Simulation summary

When the gas-phase dissociative ionization e⁻ + Nb(O)Me3 → Nb(O)Me2⁺ + CH3 + 2 e⁻ is calculated with PBE0-D3(BJ)//ωB97X-D3(BJ) (remark: not checked against measurements), the thermochemical threshold energy at 0 K is 10.36 eV.

We ran r2SCAN-D4//ωB97X-D3(BJ) on the gas-phase dissociative ionization e⁻ + SnF4(thf) → SnF3(thf)⁺ + F + 2 e⁻ (thf: tetrahydrofuran) (remark: not checked against measurements) and found that its thermochemical threshold energy at 0 K is 12.23 eV.

When the gas-phase ion-pair formation e⁻ + MoCpF2 → MoCpF⁺ + F⁻ + e⁻ is calculated with B2GP-PLYP-D3(BJ)//ωB97X-D3(BJ) (remark: not checked against measurements; a ground state's spin is unsure), the thermochemical threshold energy at 0 K is 8.00 eV.

We ran PBE0-D3(BJ)//ωB97X-D3(BJ) on gas-phase dissociative attachment (e + Co(PF3)3 → PF3⁻ + Co(PF3)2) (remark: not checked against measurements; the double hybrid and the other functionals disagree) and found that its thermochemical threshold energy at 0 K is 1.82 eV.

We ran PBE0-D3(BJ)//ωB97X-D3(BJ) on the gas-phase dissociative electron attachment e⁻ + Al(vinyl)Cl2 → Al(vinyl)Cl + Cl⁻ (remark: not checked against measurements) and found that its thermochemical threshold energy at 0 K is 1.47 eV.

When the gas-phase dissociative ionization e⁻ + ZnEt(iPr) → Zn(iPr)⁺ + C2H5 + 2 e⁻ is calculated with B2GP-PLYP-D3(BJ)//ωB97X-D3(BJ) (remark: not checked against measurements), the thermochemical threshold energy at 0 K is 9.35 eV.

When dissociative electron attachment to gas-phase GaHI2 yielding GaI2⁻ + H is calculated with PBE0-D3(BJ)//ωB97X-D3(BJ) (remark: not checked against measurements), the thermochemical threshold energy at 0 K is -0.18 eV.

We ran PBE0-D3(BJ)//ωB97X-D3(BJ) on the gas-phase ion-pair formation e⁻ + AcOtBu → CH3C(O)OC(CH3)2⁺ + CH3⁻ + e⁻ (parent molecule: tert-butyl acetate) (remark: not checked against measurements) and found that its thermochemical threshold energy at 0 K is 9.97 eV.